Pb₂HfTiO₆ (lead hafnium titanium oxide) (#99) by GGA-PBEsol -> V/N 13.3 A^3/atom